Computed values

Task: estimate the DFT-r2SCAN result for Nb4Ru (C2/m).
Answer: reflectivity for light of wavelength 450 nm 59 %, reflectivity for light of wavelength 550 nm 64 %, reflectivity for light of wavelength 633 nm 66 % and reflectivity for light of wavelength 650 nm 67 %

Q: What does DFT-r2SCAN give for Sc2CoNiAl (Imm2)?
A: The reflectivity for light of wavelength 450 nm is 51 %, the reflectivity for light of wavelength 550 nm is 57 %, the reflectivity for light of wavelength 633 nm is 55 % and the reflectivity for light of wavelength 650 nm is 55 %.

Q: What does DFT-r2SCAN give for La2Ir4Ge3P (P-4m2)?
A: The reflectivity for light of wavelength 450 nm is 42 %, the reflectivity for light of wavelength 550 nm is 42 %, the reflectivity for light of wavelength 633 nm is 49 % and the reflectivity for light of wavelength 650 nm is 49 %.

Task: estimate the DFT-r2SCAN result for La2RuAl3 (R-3m).
Answer: reflectivity for light of wavelength 450 nm 54 %, reflectivity for light of wavelength 550 nm 58 %, reflectivity for light of wavelength 633 nm 59 % and reflectivity for light of wavelength 650 nm 59 %

Q: What does DFT-r2SCAN give for Zr2Ni3CuAl2 (P3m1)?
A: The reflectivity for light of wavelength 450 nm is 50 %, the reflectivity for light of wavelength 550 nm is 47 %, the reflectivity for light of wavelength 633 nm is 44 % and the reflectivity for light of wavelength 650 nm is 44 %.

Task: estimate the r2SCAN+U result for Cu3GeO4 (I-42m).
Answer: reflectivity for light of wavelength 450 nm 10 %, reflectivity for light of wavelength 550 nm 10 %, reflectivity for light of wavelength 633 nm 8 % and reflectivity for light of wavelength 650 nm 8 %

Q: What does DFT-r2SCAN give for Y5Si3H (P6_3/mcm)?
A: The reflectivity for light of wavelength 450 nm is 48 %, the reflectivity for light of wavelength 550 nm is 44 %, the reflectivity for light of wavelength 633 nm is 42 % and the reflectivity for light of wavelength 650 nm is 42 %.

Task: estimate the DFT-r2SCAN result for PdPt2Zn3 (P4/mmm).
Answer: reflectivity for light of wavelength 450 nm 51 %, reflectivity for light of wavelength 550 nm 57 %, reflectivity for light of wavelength 633 nm 60 % and reflectivity for light of wavelength 650 nm 60 %

Q: What does DFT-r2SCAN give for Au4Zn3Al (I4/mmm)?
A: The reflectivity for light of wavelength 450 nm is 72 %, the reflectivity for light of wavelength 550 nm is 70 %, the reflectivity for light of wavelength 633 nm is 70 % and the reflectivity for light of wavelength 650 nm is 70 %.

Task: estimate the r2SCAN+U result for BaAc2Mn2O7 (I4/mmm).
Answer: reflectivity for light of wavelength 450 nm 9 %, reflectivity for light of wavelength 550 nm 10 %, reflectivity for light of wavelength 633 nm 12 % and reflectivity for light of wavelength 650 nm 15 %

Task: estimate the DFT-r2SCAN result for Mg6Ni2Ga (Immm).
Answer: reflectivity for light of wavelength 450 nm 69 %, reflectivity for light of wavelength 550 nm 68 %, reflectivity for light of wavelength 633 nm 67 % and reflectivity for light of wavelength 650 nm 67 %

Q: What does DFT-r2SCAN give for HfNb2C2 (Immm)?
A: The reflectivity for light of wavelength 450 nm is 45 %, the reflectivity for light of wavelength 550 nm is 46 %, the reflectivity for light of wavelength 633 nm is 47 % and the reflectivity for light of wavelength 650 nm is 47 %.

Task: estimate the DFT-r2SCAN result for Sc2Mg2Ni (I4/mmm).
Answer: reflectivity for light of wavelength 450 nm 52 %, reflectivity for light of wavelength 550 nm 58 %, reflectivity for light of wavelength 633 nm 60 % and reflectivity for light of wavelength 650 nm 60 %

Task: estimate the DFT-r2SCAN result for HfMn2Ge2 (I4/mmm).
Answer: reflectivity for light of wavelength 450 nm 45 %, reflectivity for light of wavelength 550 nm 49 %, reflectivity for light of wavelength 633 nm 50 % and reflectivity for light of wavelength 650 nm 50 %

Q: What does DFT-r2SCAN give for NdOs2B2 (Fddd)?
A: The reflectivity for light of wavelength 450 nm is 43 %, the reflectivity for light of wavelength 550 nm is 52 %, the reflectivity for light of wavelength 633 nm is 54 % and the reflectivity for light of wavelength 650 nm is 54 %.

Q: What does DFT-r2SCAN give for CaTiPd6 (P4/mmm)?
A: The reflectivity for light of wavelength 450 nm is 54 %, the reflectivity for light of wavelength 550 nm is 57 %, the reflectivity for light of wavelength 633 nm is 66 % and the reflectivity for light of wavelength 650 nm is 66 %.

Task: estimate the DFT-r2SCAN result for Zr5SiSb2 (I4/mcm).
Answer: reflectivity for light of wavelength 450 nm 43 %, reflectivity for light of wavelength 550 nm 43 %, reflectivity for light of wavelength 633 nm 49 % and reflectivity for light of wavelength 650 nm 49 %

Task: estimate the r2SCAN+rVV10 result for BaPdAs (I41md).
Answer: reflectivity for light of wavelength 450 nm 31 %, reflectivity for light of wavelength 550 nm 40 %, reflectivity for light of wavelength 633 nm 40 % and reflectivity for light of wavelength 650 nm 39 %

Q: What does DFT-r2SCAN give for MgPd5Te (P4/mmm)?
A: The reflectivity for light of wavelength 450 nm is 58 %, the reflectivity for light of wavelength 550 nm is 62 %, the reflectivity for light of wavelength 633 nm is 66 % and the reflectivity for light of wavelength 650 nm is 68 %.

Task: estimate the DFT-r2SCAN result for CuSbS (Pmn2_1).
Answer: reflectivity for light of wavelength 450 nm 47 %, reflectivity for light of wavelength 550 nm 50 %, reflectivity for light of wavelength 633 nm 52 % and reflectivity for light of wavelength 650 nm 52 %

Task: estimate the r2SCAN+U result for rutile CrO2 (P4_2/mnm).
Answer: reflectivity for light of wavelength 450 nm 16 %, reflectivity for light of wavelength 550 nm 13 %, reflectivity for light of wavelength 633 nm 14 % and reflectivity for light of wavelength 650 nm 17 %

Q: What does DFT-r2SCAN give for Mg14ZrBi (P-6m2)?
A: The reflectivity for light of wavelength 450 nm is 76 %, the reflectivity for light of wavelength 550 nm is 74 %, the reflectivity for light of wavelength 633 nm is 73 % and the reflectivity for light of wavelength 650 nm is 73 %.

Q: What does DFT-r2SCAN give for LaMg9Ag2 (I4_1/amd)?
A: The reflectivity for light of wavelength 450 nm is 64 %, the reflectivity for light of wavelength 550 nm is 67 %, the reflectivity for light of wavelength 633 nm is 73 % and the reflectivity for light of wavelength 650 nm is 74 %.

Q: What does DFT-r2SCAN give for V3Rh2 (I4/mmm)?
A: The reflectivity for light of wavelength 450 nm is 62 %, the reflectivity for light of wavelength 550 nm is 64 %, the reflectivity for light of wavelength 633 nm is 67 % and the reflectivity for light of wavelength 650 nm is 67 %.

Q: What does DFT-r2SCAN give for Nb3IrPt2 (P4/mmm)?
A: The reflectivity for light of wavelength 450 nm is 56 %, the reflectivity for light of wavelength 550 nm is 60 %, the reflectivity for light of wavelength 633 nm is 61 % and the reflectivity for light of wavelength 650 nm is 61 %.

Task: estimate the DFT-r2SCAN result for Ti6Ir2In (C2/m).
Answer: reflectivity for light of wavelength 450 nm 52 %, reflectivity for light of wavelength 550 nm 56 %, reflectivity for light of wavelength 633 nm 57 % and reflectivity for light of wavelength 650 nm 57 %

Task: estimate the DFT-r2SCAN result for CaZn5 (Pnma).
Answer: reflectivity for light of wavelength 450 nm 63 %, reflectivity for light of wavelength 550 nm 61 %, reflectivity for light of wavelength 633 nm 61 % and reflectivity for light of wavelength 650 nm 60 %

Q: What does DFT-r2SCAN give for Y3Mg3Ir2Ag (P-62m)?
A: The reflectivity for light of wavelength 450 nm is 58 %, the reflectivity for light of wavelength 550 nm is 59 %, the reflectivity for light of wavelength 633 nm is 58 % and the reflectivity for light of wavelength 650 nm is 60 %.

Task: estimate the r2SCAN+rVV10 result for Ba3SnBr2 (Immm).
Answer: reflectivity for light of wavelength 450 nm 27 %, reflectivity for light of wavelength 550 nm 27 %, reflectivity for light of wavelength 633 nm 25 % and reflectivity for light of wavelength 650 nm 25 %

Q: What does DFT-r2SCAN give for Zn5Ga2Al (Pbam)?
A: The reflectivity for light of wavelength 450 nm is 87 %, the reflectivity for light of wavelength 550 nm is 83 %, the reflectivity for light of wavelength 633 nm is 79 % and the reflectivity for light of wavelength 650 nm is 79 %.

Q: What does DFT-r2SCAN give for Ba2Zn4Sn3Ge (P-4m2)?
A: The reflectivity for light of wavelength 450 nm is 56 %, the reflectivity for light of wavelength 550 nm is 55 %, the reflectivity for light of wavelength 633 nm is 51 % and the reflectivity for light of wavelength 650 nm is 51 %.

Task: estimate the DFT-r2SCAN result for ZrTa2Ga4 (I4/mmm).
Answer: reflectivity for light of wavelength 450 nm 51 %, reflectivity for light of wavelength 550 nm 46 %, reflectivity for light of wavelength 633 nm 53 % and reflectivity for light of wavelength 650 nm 54 %